Q: What does PBE0 give for RbHTeO3 in P1?
A: The magnetic moment per atom is 0.00 μB per atom.

Task: estimate the DFT-r2SCAN result for hexagonal lead(II) fluoride (PbF2) in P63mc, no. 186.
Answer: magnetic moment per atom 0.00 μB per atom